First-principles data

Calculations on Ru on Mo(110)-supported pseudomorphic bilayer Pd (one adatom) with r2SCAN+rVV10 (remark: the adatom is metastable, as it's lower once it enters or rearranges the surface; the adatom is partly embedded, or the surface buckles under it; probably depends on the cell's size; the added element's arrangement is assumed) yield a distance to the nearest Pd atom (at its lowest site) of 2.46 Å, a height above the clean surface's outermost atom (at its lowest site) of 1.52 Å, a Bader charge (at its lowest site) of 0.42 e and a magnitude of its Hirshfeld spin moment (at its lowest site) of 2.96 μB.